First-principles data

a shorted capacitor of tetragonal (P4mm) PbTiO3 (001) between Au(001) electrodes, 16 cation planes thick, ending in TiO2 below and PbO above, fcc Au strained to fit the film, abrupt single-domain model, polarized toward the top interface, reached by spontaneous reversal from the opposite polarity, planes counted from the interface that the polarization points away from / r²SCAN+rVV10 (remark: not checked against measurements; the electrode is strained by up to 5.7%) / average atoms-in-molecules (AIM) charge per cation in cation layer 1 2.26 e / average atoms-in-molecules (AIM) charge per cation in cation layer 2 1.44 e / average atoms-in-molecules (AIM) charge per cation in cation layer 3 2.31 e / average atoms-in-molecules (AIM) charge per cation in cation layer 4 1.43 e / average atoms-in-molecules (AIM) charge per cation in cation layer 5 2.31 e / average atoms-in-molecules (AIM) charge per cation in cation layer 6 1.43 e